DFT results

reaction Si3H8* → SiH3SiH2* + SiH3* on Co/Si-terminated CoSi(100) precovered with 3.4 CH2CHCH2 per nm², surface cell area 1.17 nm²
functional: rev-vdW-DF2
remark: the barrier may be far too high, as the path may not begin at the reactant's lowest pose; the layer rearranges into a higher form than its reference, and a lower one may exist; a lower path, on which other bonds change too, may exist
Si-Si distance in the transition state (breaking bond): 3.55 Å
magnitude of the transition state's imaginary frequency (rigid slab): 135 cm-1
net Bader charge on the adsorbate in the transition state: -0.02 e
zero-point correction to the forward barrier: -0.01 eV

the reaction Si2H6* → 2 SiH3* on Si-terminated PtSi(011) (axes b < a < c) precovered with 3.8 CH2CHCH2 per nm², 1.58 nm² cell
functional: rev-vdW-DF2
remark: the barrier may be too high, as the path starts above the reactants' lowest state
Si-Si distance in the transition state (breaking bond): 2.54 Å
magnitude of the transition state's imaginary frequency (rigid slab): 212 cm-1
net Bader charge on the adsorbate in the transition state: -0.01 e
zero-point correction to the forward barrier: -0.02 eV

reaction Si2H6* → 2 SiH3* on Ni-terminated δ-Ni2Si(100) (axes b < a < c) precovered with 5.7 Cl per nm², surface cell area 1.05 nm²
functional: rev-vdW-DF2
remark: a lower path, on which other bonds change too, may exist
Si-Si distance in the transition state (breaking bond): 3.35 Å
magnitude of the transition state's imaginary frequency (rigid slab): 52 cm-1
net Bader charge on the adsorbate in the transition state: 0.27 e
zero-point correction to the forward barrier: -0.05 eV